First-principles data

When triclinic SrLaFeVO6 (P1) is calculated with r2SCAN+U, the V 3d PDOS per atom integrated over occupied states is 2.9, the band center ε_3d − E_VBM of occupied V states is -3.75 eV, the O 2p PDOS per atom integrated over occupied states is 5.0 and the band center ε_2p − E_VBM of occupied O states is -3.53 eV.